First-principles data

At the HSE06 hybrid DFT level, an O vacancy with added H near the interface of amorphous SiO2 on amorphous InGaZnO4 (model 2) (1.8 Å into the amorphous SiO2 from interface 2) (remark: one site in one model; includes a wider rearrangement of the stack; not checked against measurements) shows a binding energy (positive if bound) relative to interstitial H 5.0 Å into the amorphous SiO2, Fermi level at the CBM of amorphous InGaZnO4 of 1.39 eV.